Calculated properties

When GaLu$_{2}$Pd$_{3}$ [P$\bar{3}$m1] is calculated with r²SCAN, from the Fermi surface, the mean intraband plasma frequency is 5.12 eV.

We ran r²SCAN on the (100) surface of Cu2ZnSiTe3S [P1] and found that its surface energy γ is 0.40 J/m2.

We ran Boltzmann equation in r²SCAN on hexagonal GaO$_{3}$Y [P6$_{3}$cm] and found that its off-diagonal fraction κ$_{OD}$/κ$_{L}$ at 300 K (BTE, r2SCAN) is 7.00 %, its highest-to-lowest directional ratio of lattice thermal conductivity κ$_{l}$ at 300 K obtained by solving the BTE with r2SCAN force constants is 1.54, its 300 K lattice thermal conductivity (LTC) in the lowest-κ direction from r2SCAN Boltzmann transport calculations is 9.53 W/m-K, its mean fractional phonon linewidth at T = 300 K from r²SCAN Boltzmann transport calculations is 2.80 %, its mean κ$_{lat}$ at T = 300 K obtained by solving the phonon Boltzmann equation with r2SCAN force constants is 11.24 W/m-K and its isotropically averaged lattice contribution to the thermal conductivity for a crystallite size of 20 nm at 300 K (DFT, r2SCAN) is 3.31 W/m-K.

When CGeNbV [P6$_{3}$mc] (spin-orbit: if heavy) is calculated with phonons alone in r²SCAN, at 300 K, the resistivity due to electron-phonon scattering at 300 K is 30.36 μΩ·cm and the conduction-electron mean free path at 300 K calculated with r2SCAN plus any correction for spin-orbit interaction is 5.1 nm.

We ran r²SCAN on Ca4Os6O19 [I23] and found that its largest atomic magnetic moment is 0.59 μB, its μ_0M_s is 0.00 T and its E(lowest non-FM order) − E(FM) is -20 meV per magnetic atom.

We ran first-order quasi-harmonic phonons in HSE06 (with r²SCAN's k-mesh correction) on CGaSc$_{3}$ [Pm$\bar{3}$m] and found that its vibrationally corrected HSE06 volume V at T = 300 K is 17.99 Å^3/atom and its absolute ratio of negative- to positive-Grüneisen mode contributions to thermal expansion at 300 K (HSE06) is 0.00 %.

When beta-NaFeO2-type magnesium silicon nitride is calculated with r²SCAN, the electronic dielectric permittivity ε$_{el}$ (r2SCAN meta-GGA) is 4.07.

When silver(II) oxide [P2$_{1}$/c] (start: HSE06) is calculated with GW (G0W0@HSE06), the calculated E$_{gap}$ is 0.98 eV. In the lab, AgO (P21/c) shows a band gap of 0.7 eV (monoclinic).

We ran r²SCAN+rVV10 on AlAu$_{2}$BS$_{4}$ [I$\bar{4}$] and found that its V/N is 18.1 Å^3/atom.

We ran GGA-PBEsol on the (21-1) surface of HfTi4N [C2/c] and found that its vacuum work function is 3.53 eV.

We ran Meep, on r²SCAN+U with the gap of HSE06 on FeO$_{4}$Sb$_{2}$ [P4$_{2}$/mbc] and found that its wire-grid PER at 248 nm is 23.8 dB and its wire-grid transmittance T at λ = 248 nm is 50 %.

We ran HSE on La3Ga5SiO14 [P3] and found that its V/N is 12.8 Å^3/atom.